{"formula": "a-InGaZnO4 at a low density of 4.75 g/cm³", "case": "Ga atom (bonded to 4 O; 3.43 Å from the defect) at an O vacancy holding two H (charge +2; as one H on metal and a hydroxyl; the missing O was bonded to 2 In, 1 Ga and 1 Zn; nearest metals Ga at 1.9 Å, In at 2.2 Å, In at 2.6 Å, Zn at 2.6 Å and Zn at 3.5 Å)", "xc": "HSE06 on r²SCAN geometries", "remark": "such values missed their lab check; a learned potential made the glass", "⁷¹Ga C_Q [MHz]": 22.4}